First-principles data

PBE0-D3(BJ)//ωB97X-D3(BJ) run on the gas-phase dissociation B(allyl)Me2 → B(allyl)Me + CH3 (remark: not checked against measurements) finished: bond dissociation energy D_0 = 3.41 eV
HSE06 run on wurtzite AlN with Be on 8.33% of the cation sites and Ge on 8.33% of the cation sites, stress-free, one quasi-random Al40Be4Ge4N48 cell (remark: the same calculation in r2SCAN+rVV10 missed its lab check) finished: high-frequency dielectric constant perpendicular to the c axis = 4.25, ion-clamped dielectric constant parallel to c = 4.45
HSE06 on r²SCAN geometries run on amorphous multicomponent oxide with In, Ga and Zn cations in a mole ratio of 3:2:1, O atom (of a hydroxyl; neighbours Ga at 1.91 Å (which has 5 O), In at 2.24 Å (6 O); H at 0.967 Å; 0.97 Å from the defect) at an O vacancy holding two H (charge +2; as one H on metal and a hydroxyl; the missing O was bonded to 2 In and 1 Zn; nearest metals In at 1.9 Å, Zn at 2.3 Å, In at 2.6 Å, Ga at 2.9 Å and Ga at 3.3 Å) (remark: such values missed their lab check; a learned potential made the glass) finished: nuclear quadrupole coupling constant C_Q of ¹⁷O = -7.60 MHz, EFG asymmetry parameter η = 0.80
r²SCAN with spin–orbit coupling + a Boltzmann size-effect model run on Al6Re (Cmcm), averaged over orientations, single crystal with fully diffuse surfaces (remark: not checked against measurements; its bulk resistivity comes from a calculation that missed its lab check) finished: thin-film resistivity at 295 K and 5 nm thickness = 90.4 micro-ohm cm, thin-film resistivity at 295 K and 10 nm thickness = 73.4 micro-ohm cm, thin-film resistivity at 295 K and 20 nm thickness = 64.7 micro-ohm cm, thin-film resistivity at 295 K and 50 nm thickness = 59.7 micro-ohm cm
rev-vdW-DF2 run on Al(N,N'-diisopropylacetamidinato)(CH3) on Al/Ni-terminated NiAl(110), iPr-amd: N,N'-diisopropylacetamidinate finished: nearest-neighbour Al_ads–Ni_surf distance = 2.37 Å, nearest-neighbor distance from adsorbate Al to surface Al = 2.95 Å, nearest-neighbour N_ads–Al_surf distance = 2.17 Å, max. Al-C bond length (adsorbate) = 2.45 Å, maximum C–C bond distance in the adsorbate = 1.53 Å, max. Al-N bond length (adsorbate) = 2.04 Å
r2SCAN run on Pca2₁ HfO2 with La on 3.12% and Nb on 3.12% of the cation sites, stress-free, one quasi-random Hf30LaNbO64 cell, single domain, axis 1 the long one and 3 along the polarization as counted from fluorite (remark: not checked against measurements) finished: piezoelectric charge constant d33 = -1.7 pm/V, piezoelectric charge constant d31 = -5.0 pm/V, piezoelectric charge constant d32 = -1.5 pm/V, piezoelectric charge constant d15 = -3.7 pm/V, piezoelectric charge constant d24 = 7.2 pm/V, effective piezoelectric coefficient d33,f of a clamped film along c = -3.56 pm/V
r²SCAN+rVV10 run on SiOCH, modeled as methylated amorphous SiO2 with 2.8 Si-CH3 and 1.4 OH per nm², inhibitor layer of trimethoxy(phenyl)silane (bound by SiPh(OMe)3 + H* → SiC8H11O2* + CH4O), 1.45 nm² cell (remark: this method missed its lab check on layers' densities and losses; another form might fill its gaps; one patch of a glass that a learned potential made; the slab may have a lower form; this layer may not form) finished: reaction energy per added molecule from 0 to 0.7 per nm² = -0.73 eV, reaction energy per added molecule from 0.7 to 1.4 per nm² = 0.48 eV
HSE06 on r²SCAN geometries run on BAs (boron arsenide) (F-43m, no. 216), four-layer hexagonal inclusion on (111), both faces together (remark: not checked against measurements) finished: planar fault energy = 129 mJ/m²